Simulation summary

Compound; Symmetry; Case; Method; Remark; Result
2H-AlN; -; S-Hf pair (S_{N}–Hf_{Al}), charge +1, spin 1/2, about Cs symmetry, nucleus: Al with 4 N at 1.86 to 1.96 Å, 2.83 Å from the atom with the most spin; HSE06; the isotropic part lacks core polarization; "isotropic ²⁷Al HFCC 21.3 MHz; axial part b of the aluminum-27 hyperfine interaction (A∥ = A_iso + 2b) 0.43 MHz"
sapphire (Al2O3); -; N-Cl pair (N_{O}–Cl_{O}), in its lowest form at each charge; HSE06; not checked against measurements; "relaxation volume in charge state 0 13.8 Å^3; formation energy sensitivity to equibiaxial tensile strain in the (001) plane for the defect with charge 0, ∂E_form/∂ε -349 meV/%; strain sensitivity of the defect formation energy under [100] uniaxial tensile stress, signed minimum over orientations (q = 0) -137 meV/%; maximum ∂E_form/∂ε over orientations, uniaxial tension along [100] with lateral relaxation, charge state 0 -105 meV/%"
Ga7AlAs8; No. 216; Ga-site Ti, an ordered alloy, on the 24g site with 4 As neighbours at a mean 2.46 Å; r2SCAN with HSE06 band edges; this method missed its lab check on levels; zero-phonon line for electron capture in charge state +1 0.89 eV
Se_N substitutional at a three-Ga-backed N dangling-bond site near a Si3N4/polar-face GaN interface; -; 1.1 Å into the GaN from interface 2, the N face, (000-1), of GaN against Si3N4; HSE06; "one site in one model; the defect moves or rebonds away from this site; its depth differs with its charge; this method missed its lab check"; +2/0 trap level above the GaN valence band edge 1.40 eV
β-Si3N4; P63/m; P on Si's site next to interstitial O, net spin 1 μB at charge -2 and 0 μB at charge -3, in a metastable form at charge -2; HSE06; "it has rearranged away from the named sites; one charge is never the lowest (negative U)"; "charge-state transition level (2−/3−) referenced to the VBM 3.15 eV; charge-state transition level (2−/3−) under the CBM 2.61 eV"
Si2N2O on Si(001); -; "N vacancy (charge +1; 3.2 Å into the amorphous Si2N2O from the interface; nearest its centre are Si at 1.5 Å, Si at 1.8 Å and O at 2.4 Å) in a stack"; PBEsol on HSE06 geometries; "atoms' shifts narrowly missed their lab check; one small model of the interface"; "initial-state Si 2p BE with the defect minus that without it, for one atom 1.5 Å from the defect center 0.32 eV; initial-state Si 2p BE with the defect minus that without it, for one atom 1.8 Å from the defect center 0.03 eV; defect-induced ΔE_B(O 1s) (initial state, averaged over 2 atoms 2.4 Å from the defect center) 0.38 eV; initial-state N 1s BE with the defect minus that without it, for one atom 2.4 Å from the defect center 0.93 eV; initial-state N 1s BE with the defect minus that without it, for one atom 2.7 Å from the defect center 0.26 eV; initial-state Si 2p BE with the defect minus that without it, for one atom 2.8 Å from the defect center 0.63 eV"
B4 ZnO; -; Zn-site Ag, charge -1, no free-carrier scattering, 1e20 defects/cm³; r2SCAN + T-matrix and Boltzmann transport; "this method missed its lab check on dopants that give free carriers; the longest shear waves are probably too slow; rough, as an atom is too loosely held to be harmonic"; "average phonon-defect scattering rate at 0.5 THz due to the mass difference only 0.0054 ns⁻¹; average phonon-defect scattering rate at 1 THz due to the mass difference only 0.089 ns⁻¹"
polar orthorhombic (Pca21) Hf0.75Zr0.25O2 with Ca on 6.25% of the cation sites and compensating vacancies on 3.12% of the O sites; -; stress-free, one quasi-random Hf23Zr7Ca2O62 cell; r2SCAN+rVV10; not checked against measurements; tr(ε_∞)/3 4.68
Ce-doped polar orthorhombic HfO2 (Pca2₁) with Ce on 6.25% of cation sites; -; (001) film at +3% biaxial strain, one quasi-random Hf30Ce2O64 cell, uniform polarization reversal with oxygen crossing the cation planes, through Pbcm; r2SCAN+rVV10; "this method missed its lab check; real films switch at far lower fields"; "intrinsic coercive field from the maximum slope of the switching path, forward 15.8 MV/cm; intrinsic coercive field for backward switching, from the steepest slope of the energy path 15.9 MV/cm"
β-Ga2O3; -; O-Ge pair (O_{i}–Ge_{Ga}), charge 0, spin 1/2, on the Ga site with 4 O at a mean 1.84 Å, about C1 symmetry, nucleus: Ga with 6 O at 1.94 to 2.10 Å, 2.9 Å from the atom with the most spin; r2SCAN on HSE06 geometries; this charge is never the stable one; "C_Q(⁶⁹Ga) 11.8 MHz; site spin magnetisation (Voronoi-cell integration) -0.004 electrons"
MoC; No. 187; vacancy-mediated migration of Li, on Mo's site, paired with a vacancy of Mo; PBEsol on r2SCAN geometries; "not checked against measurements; activation energies built on it missed their lab check"; "in-plane migration barrier, (001) plane 2.71 eV; upper bound on the 3D migration barrier 3.49 eV; highest transition-state energy among the impurity hops, referenced to the ground-state impurity–vacancy complex 0.89 eV"
zinc blende InP; -; Si-O pair (Si_{In}–O_{P}), charge +1, spin 1/2, about Cs symmetry, nucleus: In with 1 O at 2.27 Å and 3 P at 2.55 to 2.65 Å, 4.02 Å from the atom with the most spin; r2SCAN on HSE06 geometries; this charge is never the stable one; site spin magnetisation (Voronoi-cell integration) 0.042 electrons
bare GaN(10-10); -; band of the symmetric N-C stretch of CH3 bonded to N (4 modes per cell) at the reacting site after the step Hf(NMe2)4 → Hf(NMe2)3* + NMe2*, 1.0 nm² cell; PBEsol; "not checked against measurements; the product may have lower forms"; absolute IR intensity A per cell (E-field perpendicular to the surface) 47 km/mol
S-substituted polar orthorhombic ZrO2 (Pca2_1) with S on 1.56% of the anion sites; -; stress-free, Zr32O63S cell, uniform polarization reversal with oxygen crossing the cation planes, through Pbcm; HSE06 on r2SCAN+rVV10 geometries; -; computed band gap E_g (at the transition state) 4.6 eV
O-covered W(110) (0.50 ML, threefold sites, 2×1); -; "C atom (in C6H14N; bonded to H, N and 2 C; C-N 1.51 Å, C-C 1.53 Å) of the adsorbed product of the step SiH3(NiPr2) → SiH3* + NiPr2*, coverage 0.88 per nm²"; r2SCAN ΔSCF on r2SCAN+rVV10 geometries; "not checked against measurements; the product may have lower forms"; "core-level C 1s binding-energy shift (relative to C bonded to H, N and 2 C in gaseous SiH3(NiPr2), after adding the adsorbate-free surface's work function) -1.33 eV; initial-state part of the C 1s shift (relative to C bonded to H, N and 2 C in gaseous SiH3(NiPr2), after adding the adsorbate-free surface's work function) 0.94 eV; final-state (screening) part of the C 1s shift (relative to C bonded to H, N and 2 C in gaseous SiH3(NiPr2), after adding the adsorbate-free surface's work function) -2.27 eV"
Ge(110), with one H on each top Ge atom; -; etch step (*Ge)(*GeH)2GeF + HCl(g) → (*GeH)2GeClF + *GeH (HCl breaking the Ge-Ge back bond), 1.36 nm² cell; HSE06-D3(BJ)//r2SCAN+rVV10 with a ωB97M-V cluster correction; not checked against measurements; "E_ads of the reactant (negative if bound) -0.31 eV; ΔE (separated reactants → product) -0.23 eV"
SiH3SiH2SiH2/Si-terminated NbSi2(10-12) with an Nb precoverage of 16.9 nm⁻²; -; 1.53 nm² cell; r2SCAN+rVV10//rev-vdW-DF2; "the same calculation in rev-vdW-DF2 missed its lab check on clean surfaces; the surface itself rearranges; the layer rearranges into a lower form than its reference; an adsorbed state may be short-lived; the layer is metastable"; formation energy relative to SiH4(g) and H2(g) -4.31 eV
4H-SiC; -; F-Sc pair (F_{i}–Sc_{Si}), 4H polytype, charge +1, spin 1/2, on the quasi-cubic site of Si, about Cs symmetry, nucleus: F with 1 C at 1.45 Å and 1 Sc at 1.88 Å, part of the defect, 2.48 Å from the atom with the most spin; DD-PBE0 on HSE06 geometries; -; "¹⁹F isotropic hyperfine interaction A_iso 86.7 MHz; ¹⁹F axial hyperfine parameter (A∥ − a_iso)/2 23.6 MHz; site spin magnetisation (Voronoi-cell integration) 0.018 electrons"
α-cristobalite SiO2 cut along the (101) plane and hydroxylated to 4.9 Q³ Si–OH groups per nm²; -; etch step (*CH2)SiF3 + HF(g) + NH3(g) → *CH3 + NH3(g) + SiF4(g) (HF breaking the last Si-C back bond, with NH3 as the proton's relay), 1.63 nm² cell; HSE06-D3(BJ)//r2SCAN+rVV10; "r2SCAN+rVV10 missed its lab check on barriers; a barrierless path may exist; a higher saddle may lie on the way; the saddle covers only a later part of the step"; ΔE‡ measured from the separated reactants 0.01 eV
a-InGaZnO (In:Ga:Zn = 2:1:2); -; "O atom (bonded to 1 In, 1 Ga and 1 Zn; 3.54 Å from the defect) at interstitial H (charge +1; as a hydroxyl; nearest metals In at 2.5 Å, In at 2.5 Å, In at 2.7 Å, Zn at 3.0 Å and In at 3.3 Å)"; HSE06 on r2SCAN geometries; "such values missed their lab check; a learned potential made the glass"; oxygen-17 quadrupolar coupling C_Q 4.54 MHz
C; No. 227; substitutional Se impurity, charge +1, 1 unpaired electron, no free-carrier scattering, 1e20 defects/cm³, 300 K, relaxation-time approximation; r2SCAN + T-matrix and Boltzmann transport; "this method missed its lab check on dopants that give free carriers; leaves out scattering by the defect's spin or reorientation"; "phonon frequency at 50% cumulative lattice thermal conductivity 9.4 THz; MFP below which phonons contribute 50% of the lattice thermal conductivity 100 nm"
BaTiO3; P4mm; cleavage on the (110) plane, tetragonal perovskite structure, a cut that shares one atomic plane's atoms between the two sides, with O outermost on both sides; r2SCAN; "in r2SCAN the structure is unstable, or nearly so, even before it's strained; this cut was chosen for its relaxed work, and a flat one may break fewer bonds"; "normal traction T_n at rigid opening δ = 1.05 Å 22.4 GPa; normal traction T_n at rigid opening δ = 1.4 Å 15.8 GPa; normal traction T_n at rigid opening δ = 1.9 Å 8.49 GPa; normal traction T_n at rigid opening δ = 2.6 Å 3.31 GPa; normal traction T_n at rigid opening δ = 3.6 Å 0.86 GPa"
InGaZnO4; No. 10; Sn-Li pair (Sn_{Ga}–Li_{Zn}), Ga and Zn ordered in rows, charge +1, spin 1/2, about C1 symmetry, nucleus: Sn with 5 O at 1.96 to 2.08 Å, part of the defect, 4.14 Å from the atom with the most spin; DD-PBE0 on HSE06 geometries; -; site spin magnetisation (Voronoi-cell integration) 0.000 electrons
RhSi; No. 62; vacancy-mediated migration of Co, on Rh's site, paired with a vacancy of Rh, axes b < a < c, rich limits set by the pure elements or spontaneous vacancies, ignoring other compounds; PBEsol on r2SCAN geometries; "the same calculation in r2SCAN missed its lab check; an upper bound; diffusion in real samples may be far faster"; "activation energy for diffusion including vacancy formation in the rhodium-rich limit 5.81 eV; activation energy for diffusion including vacancy formation in the silicon-rich limit 4.04 eV"
bilayer of PtSSe (S-Pt-Se from the bottom) on ZrS2 in AbC AcB stacking; -; sites lettered from the bottom, anions in capitals, strained to a common lattice; rev-vdW-DF2 with spin-orbit coupling; not checked against measurements; "VBM relative to the vacuum level above (at 0.28 of the way from Γ to K) -5.511 eV; contribution of layer 1 from the bottom to the valence band maximum 18 %; contribution of layer 2 from the bottom to the valence band maximum 82 %; CBM energy at the M point referenced to the top-surface vacuum level -4.858 eV; layer 1 contribution to the CBM (layers counted from the bottom) 99 %; layer 2 contribution to the CBM (layers counted from the bottom) 1 %"
adsorbate-free NiAl(110); -; ordered monolayer of the phosphonic acid C10H6F17O3P (R-PO(OH)2 → RPO3* + H2, R = 1H,1H,2H,2H-perfluorodecyl), 2.89 molecules per nm², 1 per cell; rev-vdW-DF2; "this kind of calculation missed its lab check; such tilts were far too large"; tail tilt angle θ from the surface normal 48 deg
a-GaZnO (Ga:Zn = 1:2); -; "O atom (bonded to 1 Ga and 2 Zn; 2.84 Å from the defect) at an O vacancy holding one H (charge +1; as H on metal; the missing O was bonded to 2 Ga and 1 Zn; nearest metals Ga at 2.1 Å, Zn at 2.3 Å, Ga at 2.4 Å, Ga at 3.0 Å and Zn at 3.2 Å)"; HSE06 on r2SCAN geometries; "such values missed their lab check; a learned potential made the glass; includes a lasting rearrangement of the glass"; oxygen-17 quadrupolar coupling C_Q 4.61 MHz
TaSi2; P6222; B migration by the interstitial mechanism, in the fastest direction, within the (001) plane; r2SCAN + harmonic transition-state theory; "not checked against measurements; most of the impurity would be trapped at vacancies, so a measured diffusivity would be lower"; "log₁₀ D (D in m²/s) at 100 °C -33.3; log₁₀ D (D in m²/s) at 400 °C -21.0; log₁₀ D (D in m²/s) at 800 °C -15.3; activation energy for diffusion from the Arrhenius slope at 400 °C 2.05 eV; log10 of the diffusion pre-exponential factor D_0 (m²/s) at 400 °C -5.7"
Sb diffusion in bulk hcp Ru; -; -; PBEsol; the same calculation in r2SCAN missed its lab check; "energy of substitutional Sb relative to the lowest-energy Sb configuration there 0.00 eV; energy of the Sb–vacancy pair on the Ru lattice sites above the Sb ground-state configuration there 2.36 eV"
an O dangling bond (backed by one Si) with added F near the interface of SiO2 on Si(001) (model 3); -; 5.4 Å into the amorphous SiO2 from interface 1; r2SCAN; "one site in one model; shallow levels aren't counted; a lower structure may be missing; the passivant doesn't stay bonded at the defect; the defect moves or rebonds away from this site"; Fermi-level-independent charge state within the band gap of Si -1 e
diamond cubic Si; -; Te-In pair (Te_{Si}–In_{Si}), in its lowest form at each charge; HSE06; -; "relaxation volume in charge state 0 22.4 Å^3; formation energy sensitivity to equibiaxial tensile strain in the (001) plane for the defect with charge 0, ∂E_form/∂ε -172 meV/%; strain sensitivity of the defect formation energy under [110] uniaxial tensile stress, signed minimum over orientations (q = 0) -104 meV/%; maximum ∂E_form/∂ε over orientations, uniaxial tension along [110] with lateral relaxation, charge state 0 -58 meV/%"
Ir(C2H4)2(acac)/Si2H6 thermal ALD process for Ir on Ir(211); -; doses: 10 Pa for 2 s then 100 Pa for 10 s, with 5 s purges, acac: acetylacetonate; a mean-field microkinetic model on rev-vdW-DF2 (worse than guessing on published processes); "this model missed its lab check; every site acts as a step edge in the model; the model has no sink for the precursor's carbon, so any that stays limits growth; no growth of Ir, with solid SiC favoured; that may be false, as this functional puts deposition too far uphill"; "net Ir growth per cycle at 100 °C 0.00 atoms/nm²; net Ir growth per cycle at 200 °C 0.00 atoms/nm²; net Ir growth per cycle at 300 °C 0.00 atoms/nm²; net Ir growth per cycle at 400 °C 0.00 atoms/nm²"